DFT results

Formula & Space group & Theory & Reflectance (450 nm) [%] & Reflectance (550 nm) [%] & Reflectance (633 nm) [%] & Reflectance (650 nm) [%] \\
\hline
La5Cu2Ga3Al15 & I4mm & r²SCAN & 57 & 58 & 62 & 62 \\
Sc₄HfPd₅ & P4/mmm, no. 123 & r²SCAN & 20 & 41 & 59 & 62 \\
Ru₄ZnSi₃ & P4/mmm, no. 123 & r²SCAN & 43 & 37 & 28 & 27 \\
TaAuAl2 & P4/mmm & r²SCAN & 47 & 43 & 44 & 44 \\
ScRhCuSn & F4̄3m, no. 216 & r²SCAN & 43 & 39 & 54 & 55 \\
TiTaCu₂Si₄ & P4mm, no. 99 & r²SCAN & 50 & 51 & 58 & 59 \\
AgMg₃S₄ & Pm3̄m, no. 221 & r²SCAN & 8 & 9 & 8 & 10 \\
Sc₂Zn₁₅In₂ & R3̄m, no. 166 & r²SCAN & 70 & 65 & 62 & 62 \\
MoRhCu & Imm2, no. 44 & r²SCAN & 59 & 60 & 57 & 58 \\
CaAu₃In₂ & P6/mmm, no. 191 & r²SCAN & 53 & 58 & 65 & 66 \\
Y₂GaAl & Fm3̄m, no. 225 & r²SCAN & 63 & 61 & 62 & 62 \\
CuAuF₄ & I4/mcm, no. 140 & r²SCAN & 5 & 10 & 13 & 12 \\
YSe₂S & Cmcm, no. 63 & r²SCAN+rVV10 & 51 & 69 & 69 & 70 \\
CePt₄P₂ & Pnma, no. 62 & r²SCAN & 43 & 48 & 50 & 51 \\
Ta₂Co₃Ni₃ & Pmmm, no. 47 & r²SCAN & 62 & 64 & 63 & 62 \\
YScPtAu & F4̄3m, no. 216 & r²SCAN & 24 & 41 & 54 & 57 \\
Rh₄Si₃As & Pm, no. 6 & r²SCAN & 48 & 48 & 46 & 45 \\
PuH2 & Fm-3m & r²SCAN & 25 & 31 & 42 & 43 \\
La₂PdPt₃In₂ & P3m1, no. 156 & r²SCAN & 43 & 41 & 52 & 55 \\
Sr₂CaAu₆ & P6/mmm, no. 191 & r²SCAN & 37 & 49 & 44 & 44 \\
Sr2YScSe4 & P2/m & r²SCAN+rVV10 & 10 & 6 & 17 & 21 \\
Hf₆IrSn & R3̄, no. 148 & r²SCAN & 50 & 56 & 56 & 56 \\
Nb₂Pd₃Pt₄ & C2/m, no. 12 & r²SCAN & 59 & 57 & 58 & 58 \\
Zr3Ir2CuGa2Al & Amm2 & r²SCAN & 53 & 51 & 56 & 57 \\